crystal	symmetry	functional	remark	TO phonon frequency at Γ [cm⁻¹]
BiTeI	P3m1	revPBE	it relaxed far from the starting structure; the highest polar mode's	142
orthorhombic Cs2SO4	-	r²SCAN+D4	the highest polar mode's	1135